Calculated properties

r2SCAN+rVV10 with HSE06 band edges run on Fm-3m Pd(100) on I-4 ZnIn2Te4(100) (remark: this method failed a lab check: a barrier's change between two metals on one substrate) finished: n-type Schottky barrier = 1.42 eV, p-type Schottky barrier = 0.0257 eV
r2SCAN+rVV10 with HSE06 band edges run on cubic RuAl (100)/orthorhombic PbCl2 (101) Schottky contact, lattice match 2 (remark: this method failed a lab check: a barrier's change between two metals on one substrate) finished: n-type Schottky barrier = 1.09 eV, p-type Schottky barrier = 3.17 eV